DFT results

HSE06 (relaxed in HSE06) predicts that one Cl atom replacing one O atom in a-InGaZnO₄ (where the host O had bonds of 1.83 Å to Ga and 1.93 and 1.96 Å to Zn, Fermi level at the bottom of the conduction band, with respect to 1/2 Cl₂ and 1/2 O₂) (remark: a learned potential made the glass; not checked against measurements; one site in one model) has a formation energy (charge +1) of 1.04 eV.
HSE06-D3(BJ)//r²SCAN+rVV10 predicts that an inhibitor layer of FC6H4NH2 (bound by FC6H4NH2 + OH* → C6H5NF* + H2O) on amorphous Al2O3 with 7.2 OH per nm² (1.11 nm² cell) (remark: r2SCAN+rVV10 missed its lab check on layers' densities and losses; one patch of a glass that a learned potential made; the slab has a lower form) has a reaction energy per added molecule (from 0 to 0.9 per nm²) of -0.12 eV, a reaction energy per added molecule (from 0.9 to 1.8 per nm²) of -0.13 eV and a reaction energy per added molecule (from 1.8 to 2.7 per nm²) of 0.04 eV.
r²SCAN+rVV10 predicts that monoclinic (P21/c) HfO2 (clamped to the polar phase's (011) plane at -2% biaxial strain, in its own lowest orientation) (remark: not checked against measurements) has an energy relative to the polar Pca21 film of -39.9 meV per formula unit.
rev-vdW-DF2 with HSE06 band edges gives an interstitial gold atom in beta-Si₃N₄ (space group P6₃/m) (each chemical potential set to the energy per atom of the pure element) (remark: a lower state may be missing; not checked against measurements) a formation energy with Fermi level in mid gap of 4.25 eV and a most stable charge with Fermi level in mid gap of 1 e.
harmonic transition-state theory on RPBE//rev-vdW-DF2 predicts that *CHCHCHCHC → *CCHCHCHC + *H over Ir(111) has a log10 of the forward rate constant in s⁻¹ (200 °C) of 9.4, a log10 of the forward rate constant in s⁻¹ (300 °C) of 10.1, a log10 of the forward rate constant in s⁻¹ (400 °C) of 10.7 and a log10 of the backward rate constant in s⁻¹ (300 °C, per site at unit coverages) of 5.7.
r²SCAN gives the W atom at the [12̄10]-axis symmetric tilt grain boundary on the (202̄1) plane of hcp Ru (replacing Ru at the most open boundary site, coverage of one solute atom per 0.72 nm²) (remark: this method missed its lab check) a segregation energy from a substitutional site in bulk Ru (negative if bound) of -0.20 eV.
r²SCAN gives AlN (wurtzite), Sc content 8.33% of cation sites ((0001) film, in-plane biaxial strain -3%, a single quasi-random Al₄₄Sc₄N₄₈ configuration) (remark: the same calculation in r2SCAN+rVV10 missed its lab check) an electromechanical coupling kt² of 3.2 %.
r²SCAN+rVV10 gives the reaction tBuCOOH → C5H9O* + O* + H* (in which further bonds part too; tBuCOOH = pivalic acid) on clean molybdenum (110) surface (1.12 nm² periodic slab model) a O-H distance at the transition state (a bond that the reaction breaks) of 1.26 Å, a lower bound on the transition state's imaginary frequency of 1418 cm-1 and a zero-point correction to the transition-state energy (relative to the separated reactants) of -0.24 eV.
HSE predicts that C on Si's site next to F on O's site in alpha-quartz SiO2 (space group P3221) (charge 0, spin 1/2, about C1 symmetry, nucleus: C with 3 O at 1.34 to 1.37 Å, part of the defect and with the most spin) has an isotropic ¹³C hyperfine coupling a of 462 MHz, an axial ¹³C hyperfine coupling b (A∥ = a + 2b) of 70.7 MHz, a net spin on the atom (in its Voronoi cell) of 0.669 electrons, a net s spin on the atom (in its PAW sphere) of 0.071 electrons and a net p spin on the atom (in its PAW sphere) of 0.345 electrons.
rev-vdW-DF2 gives SiF₂CH₃* → CH₃* + SiF₂* on Si-terminated C54-TiSi₂(111) a C-Si distance in the transition state (breaking bond) of 2.20 Å, a magnitude of the transition state's imaginary frequency (rigid slab) of 178 cm-1, a net Bader charge on the adsorbate in the transition state of -0.55 e and a zero-point correction to the forward barrier of -0.02 eV.
ωB97M-V//ωB97X-D3(BJ) gives the gas-phase dissociation Bi(NH2)3⁺ → Bi(NH2)2⁺ + NH2 (remark: not checked against measurements) a dissociation energy at 0 K of 0.94 eV.
RPBE-D3//r²SCAN+rVV10 gives H adatom on amorphous Ta₂O₅ with 4.7 OH/nm² (adsorbate surface density 0.79 × 10¹⁸ m⁻²) (remark: not checked against measurements; one small patch, and a learned potential made the glass; the surface is metastable, as it has a lower form) an adsorption energy (negative if bound) of -1.54 eV and an adsorption energy (against half a free H2 molecule) of 0.75 eV.
ωB97X-D3(BJ) predicts that gaseous MoF4(NH2) (name: amidotetrafluoromolybdenum) has a zero-point energy of 0.975 eV, a lowest harmonic wavenumber of 138 cm-1 and a highest harmonic wavenumber of 3674 cm-1.
r²SCAN+rVV10 predicts that BF3 adsorbed on Si(111), with one H on each top Si atom (coverage 0.87 per nm², intact) (remark: not checked against measurements) has an adsorption energy (negative if bound) of -0.17 eV.
r²SCAN gives a Ga atom (bonded to 4 O; 3.92 Å from the defect) at interstitial H (charge +1; as a hydroxyl; nearest metals Ga at 2.3 Å, Ga at 2.4 Å, Ga at 2.5 Å, Ga at 2.7 Å and Ga at 3.1 Å) in Ga₂O₃ (amorphous) (remark: not checked against measurements; a learned potential made the glass; without the cell's charged background, about 0.2 eV higher per unit of positive charge; with the core hole its sign may differ) an initial-state Ga 1s binding-energy shift (relative to its element's mean in the defect-free film) of 0.35 eV and an initial-state Ga 1s binding-energy shift (relative to the same atom without the defect) of -0.11 eV.
scalar-relativistic r²SCAN predicts that a system of two uncharged Sb atoms in free space (unrestricted formalism, lowest electronic state obtained) has an expectation value of S² (0.8 Å apart) of 2.08, an expectation value of S² (0.9 Å apart) of 0.00, an expectation value of S² (1 Å apart) of 0.00, an expectation value of S² (1.1 Å apart) of 0.00, an expectation value of S² (1.2 Å apart) of 0.00 and an expectation value of S² (1.3 Å apart) of 0.00.
r²SCAN+rVV10 predicts that monoclinic ZrO₂, space group P21/c, doped with strontium (3.12% of cation sites) and containing 1.56% compensating oxygen vacancies (zero stress, one Zr₃₁SrO₆₃ special quasirandom structure (SQS)) (remark: not checked against measurements) has a shortest edge of the pseudocubic cell of 5.138 Å, a middle edge of the pseudocubic cell of 5.244 Å and a longest edge of the pseudocubic cell of 5.303 Å.
transition-state theory on rev-vdW-DF2//r²SCAN+rVV10 predicts that the reaction Ru(tmm)(CO)3 → C7H5O3Ru* + H* (by C-H scission; Ru(tmm)(CO)3 = tricarbonyl(trimethylenemethane)ruthenium) at a full inhibitor layer of butanethiol (bound by BuSH → C4H9* + S* + ½ H2; 2.7 per nm²) on bare W(110) (1.48 nm² cell, gas at 10 Pa) (remark: not checked against measurements; an unconfirmed saddle; assumes that the H is carried off; the inhibitors move aside, over an unknown barrier; with estimated vibrations) has a log10 of the net rate per site in s⁻¹, ignoring competing reactions (150 °C) of -8.4, a log10 of the net rate per site in s⁻¹, ignoring competing reactions (250 °C) of -7.4 and a log10 of the net rate per site in s⁻¹, ignoring competing reactions (350 °C) of -6.7.
CCSD(T)//ωB97X-D3(BJ) predicts that the electron-impact fragmentation of ReO₃Cl gas into the cation ReO₂Cl⁺ and the atomic anion O⁻ (remark: not checked against measurements; some of this molecule's thresholds have a large triples correction) has a thermochemical threshold energy at 0 K of 14.31 eV.
r²SCAN+rVV10 predicts that a free-standing (001) film of 6 cation layers cut from tetragonal (P42/nmc) Hf0.5Zr0.5O2 (indexed on a 3.6 × 3.6 × 5.2 Å cell, Hf and Zr in alternate planes, with 1 HF taken up on each face per 26 Å² cell) (remark: not checked against measurements; the film left that phase as it relaxed, and what it became depends on the search; sensitive to the arrangement of H) has a magnitude of the difference between its faces' vacuum levels of 0.00 eV.
optB88-vdW//rev-vdW-DF2 gives AlH2Cl adsorbed on Al/Co-terminated CoAl(110) (remark: the same calculation in rev-vdW-DF2 missed its lab check on binding energies) a harmonic free energy of adsorption at 10 Pa (200 °C) of -2.15 eV, a harmonic free energy of adsorption at 10 Pa (300 °C) of -1.92 eV and a harmonic free energy of adsorption at 10 Pa (400 °C) of -1.68 eV.